Computed values

Cd3HgZn2Se6 in Cm; Stillinger-Weber (force field); bulk modulus: 58 GPa
Sc2ZnC in P63/mmc; GGA-PBEsol; bulk modulus: 78 GPa